Simulation summary

When an O atom (bonded to 3 Ga at 1.81 to 1.94 Å) in amorphous InGaO_x (In/Ga = 1/1) (defect-free, quenched sample 2) is calculated with HSE06 on r²SCAN geometries (remark: such values missed their lab check; a learned potential made the glass), the ¹⁷O quadrupole coupling constant (C_Q) is 6.03 MHz.
We ran HSE06 on r²SCAN geometries on an O atom (bonded to 4 In; 3.62 Å from the defect) at an O vacancy holding two H (charge 0; as two H on metals; the missing O was bonded to 3 In; nearest metals In at 1.9 Å, In at 2.1 Å, In at 2.1 Å, In at 3.7 Å and In at 3.7 Å) in amorphous InGaO_x (In/Ga = 3/1) (remark: such values missed their lab check; a learned potential made the glass) and found that its ¹⁷O quadrupole coupling constant (C_Q) is 3.20 MHz.
When an O atom (bonded to 2 In, 1 Ga and 1 Zn; 2.94 Å from the defect) at an O vacancy holding two H (charge +2; as one H on metal and a hydroxyl; the missing O was bonded to 2 In and 2 Zn; nearest metals In at 1.9 Å, In at 2.1 Å, Zn at 2.4 Å, Zn at 3.1 Å and Ga at 3.6 Å) in InGaZnO4 in a low-density amorphous state at 5.53 g/cm³ is calculated with HSE06 on r²SCAN geometries (remark: such values missed their lab check; a learned potential made the glass; the sign means little, as η is near 1), the ¹⁷O quadrupole coupling constant (C_Q) is 2.85 MHz.
When an O atom (bonded to 1 In and 2 Ga at 1.80 to 2.50 Å) in amorphous In-Ga-Zn oxide (In:Ga:Zn = 1:4:1) (defect-free, quenched sample 1) is calculated with LAK on r²SCAN geometries (remark: such values missed their lab check; a learned potential made the glass), the ¹⁷O quadrupole coupling constant (C_Q) is 5.00 MHz.
When an O atom (bonded to 2 Ga and 1 Zn; 3.17 Å from the defect) at an O vacancy holding one H (charge -1; as H on metal; the missing O was bonded to 1 In and 2 Zn; nearest metals Zn at 1.9 Å, Zn at 2.3 Å, Zn at 2.9 Å, In at 2.9 Å and Zn at 3.3 Å) in amorphous InGaZnO_x (In/Ga/Zn molar ratio 1/1/2) is calculated with r2SCAN meta-GGA (remark: such values missed their lab check; a learned potential made the glass; it may ionize in a larger cell; metals trap two of the electrons, and in HSE06 such forms are almost never as stable as charge +1; includes a lasting rearrangement of the glass), the ¹⁷O quadrupole coupling constant (C_Q) is 4.32 MHz and the asymmetry parameter of the nuclear quadrupole interaction is 0.50.
When an O atom (bonded to 2 In, 1 Ga and 1 Zn; 3.57 Å from the defect) at interstitial H (charge +1; as a hydroxyl; nearest metals Ga at 2.4 Å, In at 2.6 Å, In at 2.7 Å, In at 2.8 Å and In at 3.1 Å) in amorphous InGaZnO_x (In/Ga/Zn molar ratio 2/1/3) is calculated with HSE06 on r²SCAN geometries (remark: such values missed their lab check; a learned potential made the glass), the ¹⁷O quadrupole coupling constant (C_Q) is -3.52 MHz.
We ran LAK on r²SCAN geometries on an O atom (bonded to 1 In and 2 Ga; 3.52 Å from the defect) at an O vacancy (charge +2; the missing O was bonded to 1 Ga and 3 Zn; nearest metals Zn at 2.2 Å, Zn at 2.4 Å, Ga at 2.7 Å, Zn at 2.9 Å and In at 3.5 Å) in amorphous InGaZnO_x (In/Ga/Zn molar ratio 1/2/1) (remark: such values missed their lab check; a learned potential made the glass) and found that its ¹⁷O quadrupole coupling constant (C_Q) is 4.58 MHz.
We ran r²SCAN with semicore states on an O atom (bonded to 1 In, 1 Ga and 2 Zn at 1.95 to 2.18 Å) in amorphous In-Ga-Zn oxide (In:Ga:Zn = 2:1:2) (defect-free, quenched sample 2) (remark: such values missed their lab check; a learned potential made the glass) and found that its ¹⁷O quadrupole coupling constant (C_Q) is -2.74 MHz.
We ran LAK on r²SCAN geometries on an O atom (bonded to 1 In and 2 Ga; 3.28 Å from the defect) at interstitial H (charge -1; as H on metal; nearest metals Ga at 1.6 Å, Ga at 2.4 Å, Zn at 2.4 Å, Ga at 2.8 Å and Zn at 2.9 Å) in amorphous In-Ga-Zn oxide (In:Ga:Zn = 1:3:2) (remark: such values missed their lab check; a learned potential made the glass; usually not the lowest form at this charge; includes a lasting rearrangement of the glass) and found that its ¹⁷O quadrupole coupling constant (C_Q) is -4.76 MHz.
We ran LAK on r²SCAN geometries on an O atom (bonded to 2 In, 1 Ga and 1 Zn at 2.00 to 2.24 Å) in amorphous InGaZnO_x (In/Ga/Zn molar ratio 4/1/1) (defect-free, quenched sample 2) (remark: such values missed their lab check; a learned potential made the glass) and found that its ¹⁷O quadrupole coupling constant (C_Q) is -1.81 MHz.
When an O atom (bonded to 2 In and 3 Zn at 2.00 to 2.39 Å) in amorphous InZnO_x (In/Zn = 1/3) (defect-free, quenched sample 2) is calculated with HSE06 on r²SCAN geometries (remark: such values missed their lab check; a learned potential made the glass), the ¹⁷O quadrupole coupling constant (C_Q) is -2.48 MHz.
We ran r²SCAN with semicore states on an O atom (bonded to 1 In and 2 Ga at 1.86 to 2.13 Å) in amorphous InGaZnO_x (In/Ga/Zn molar ratio 3/2/1) (defect-free, quenched sample 2) (remark: such values missed their lab check; a learned potential made the glass) and found that its ¹⁷O quadrupole coupling constant (C_Q) is 6.30 MHz.
When an O atom (bonded to 2 In and 2 Zn at 1.96 to 2.18 Å) in amorphous InGaZnO_x (In/Ga/Zn molar ratio 5/1/3) (defect-free, quenched sample 2) is calculated with LAK on r²SCAN geometries (remark: such values missed their lab check; a learned potential made the glass; the sign means little, as η is near 1), the ¹⁷O quadrupole coupling constant (C_Q) is 1.73 MHz.
When an O atom (bonded to 4 Zn; 2.84 Å from the defect) at an O vacancy holding one H (charge +1; as H on metal; the missing O was bonded to 1 In and 3 Zn; nearest metals Zn at 1.9 Å, Zn at 2.0 Å, Zn at 2.1 Å, Zn at 2.7 Å and In at 3.0 Å) in amorphous InZnO_x (In/Zn = 1/1) is calculated with r2SCAN meta-GGA (remark: such values missed their lab check; a learned potential made the glass; includes a lasting rearrangement of the glass), the ¹⁷O quadrupole coupling constant (C_Q) is -2.06 MHz and the asymmetry parameter of the nuclear quadrupole interaction is 0.59.
When an O atom (bonded to 3 In and 1 Ga at 1.88 to 2.38 Å) in amorphous InGaZnO_x (In/Ga/Zn molar ratio 3/1/1) (defect-free, quenched sample 1) is calculated with HSE06 on r²SCAN geometries (remark: such values missed their lab check; a learned potential made the glass), the ¹⁷O quadrupole coupling constant (C_Q) is -2.23 MHz.
When an O atom (bonded to 1 In and 2 Ga; 3.00 Å from the defect) at an O vacancy holding one H (charge -1; as H on metal; the missing O was bonded to 1 Ga and 2 Zn; nearest metals Ga at 1.5 Å, Zn at 1.7 Å, Zn at 1.8 Å, Zn at 2.7 Å and Ga at 3.3 Å) in amorphous In-Ga-Zn oxide (In:Ga:Zn = 1:3:6) is calculated with HSE06 on r²SCAN geometries (remark: such values missed their lab check; a learned potential made the glass; metals trap two of the electrons, and in HSE06 such forms are almost never as stable as charge +1), the ¹⁷O quadrupole coupling constant (C_Q) is 5.22 MHz.
We ran HSE06 on r²SCAN geometries on an O atom (bonded to 3 Ga; 3.21 Å from the defect) at interstitial H (charge -1; as a hydroxyl; nearest metals Ga at 2.5 Å, Ga at 2.7 Å, In at 2.8 Å, In at 3.0 Å and Ga at 3.2 Å) in amorphous InGaZnO_x (In/Ga/Zn molar ratio 2/3/1) (remark: such values missed their lab check; a learned potential made the glass; it may ionize in a larger cell; metals trap two of the electrons, and in HSE06 such forms are almost never as stable as charge +1) and found that its ¹⁷O quadrupole coupling constant (C_Q) is 6.10 MHz.
We ran LAK on r²SCAN geometries on an O atom (bonded to 2 In and 2 Zn; 2.53 Å from the defect) at an O vacancy holding one H (charge -1; as H on metal; the missing O was bonded to 3 In; nearest metals In at 1.4 Å, In at 2.1 Å, In at 2.3 Å, Zn at 2.9 Å and Zn at 3.3 Å) in amorphous InGaZnO_x (In/Ga/Zn molar ratio 4/2/3) (remark: such values missed their lab check; a learned potential made the glass; it may ionize in a larger cell; metals trap two of the electrons, and in HSE06 such forms are almost never as stable as charge +1) and found that its ¹⁷O quadrupole coupling constant (C_Q) is 2.44 MHz.
When an O atom (bonded to 2 In and 1 Ga at 1.84 to 2.26 Å) in amorphous InGaZnO_x (In/Ga/Zn molar ratio 2/2/1) (defect-free, quenched sample 3) is calculated with LAK on r²SCAN geometries (remark: such values missed their lab check; a learned potential made the glass), the ¹⁷O quadrupole coupling constant (C_Q) is 4.31 MHz.
When an O atom (bonded to 3 Ga at 1.90 to 1.93 Å) (the higher in coupling of 2 such) in amorphous Ga2O3 (defect-free, quenched sample 2) is calculated with r2SCAN meta-GGA (remark: such values missed their lab check; a learned potential made the glass), the ¹⁷O quadrupole coupling constant (C_Q) is 6.45 MHz and the asymmetry parameter of the nuclear quadrupole interaction is 0.39.
When an O atom (neighbours In at 2.12 Å (which has 5 O), In at 2.18 Å (6 O), In at 2.26 Å (6 O); 2.78 Å from the defect) at interstitial H (charge -1; as H on metal; nearest metals In at 1.9 Å, In at 2.3 Å, In at 2.9 Å, Ga at 3.1 Å and Ga at 3.4 Å) in amorphous In-Ga-Zn oxide (In:Ga:Zn = 10:1:1) is calculated with r2SCAN meta-GGA (remark: such values missed their lab check; a learned potential made the glass; usually not the lowest form at this charge), the ¹⁷O quadrupole coupling constant (C_Q) is 3.44 MHz and the asymmetry parameter of the nuclear quadrupole interaction is 0.59.
We ran HSE06 on r²SCAN geometries on an O atom (neighbours Ga at 1.84 Å (which has 4 O), Zn at 1.92 Å (4 O), Zn at 2.10 Å (4 O), Zn at 2.21 Å (4 O); 2.52 Å from the defect) at interstitial H (charge -1; as H on metal; nearest metals Zn at 1.7 Å, Zn at 1.8 Å, Ga at 2.5 Å, Zn at 3.1 Å and Ga at 3.3 Å) in amorphous Ga-Zn oxide (Ga:Zn = 1:1) (remark: such values missed their lab check; a learned potential made the glass; usually not the lowest form at this charge) and found that its ¹⁷O quadrupole coupling constant (C_Q) is -4.40 MHz and its asymmetry parameter of the nuclear quadrupole interaction is 0.24.
When an O atom (bonded to 1 In and 2 Ga; to 2 In and 1 Ga without the defect; 2.04 Å from the defect) at an O vacancy (charge +2; the missing O was bonded to 1 In and 2 Ga; nearest metals Ga at 2.3 Å, Ga at 2.4 Å, In at 2.4 Å, Ga at 3.1 Å and Ga at 3.1 Å) in amorphous InGaO_x (In/Ga = 2/1) is calculated with r2SCAN meta-GGA (remark: such values missed their lab check; a learned potential made the glass; the structure isn't a minimum in HSE06; includes a lasting rearrangement of the glass), the ¹⁷O quadrupole coupling constant (C_Q) is 5.08 MHz and the asymmetry parameter of the nuclear quadrupole interaction is 0.68.
When an O atom (bonded to 4 In at 2.13 to 2.20 Å) in am-In2O3 (defect-free, quenched sample 2) is calculated with r2SCAN meta-GGA (remark: such values missed their lab check; a learned potential made the glass), the ¹⁷O quadrupole coupling constant (C_Q) is -1.93 MHz and the asymmetry parameter of the nuclear quadrupole interaction is 0.65.